DFT results

compound, symmetry, case, functional, DOS near EF (about ±0.2 eV) [states/eV per atom]
TiTaGe₂Si₂, "F222, orthorhombic", "(110) slab, 4.2 Å film", LDA, 0.402